Computed values

Within DFT (r2SCAN), Sc6PSe2S3 in C2/m is found to have a Sc 3d partial density of states at the Fermi level per eV per Sc atom of 0.67, a P 3p partial density of states at the Fermi level per eV per P atom of 0.041, a Se 4p partial density of states at the Fermi level per eV per Se atom of 0.061 and a S 3p partial density of states at the Fermi level per eV per S atom of 0.039. Within DFT (r2SCAN), SrRu2AsP in I4mm, #107 is found to have an imaginary dielectric function ε2 (interband only) at 0.5 eV of 13, an imaginary dielectric function ε2 (interband only) at 0.75 eV of 11, an imaginary dielectric function ε2 (interband only) at 1 eV of 12, an imaginary dielectric function ε2 (interband only) at 1.25 eV of 11, an imaginary dielectric function ε2 (interband only) at 1.5 eV of 19 and an imaginary dielectric function ε2 (interband only) at 2 eV of 13.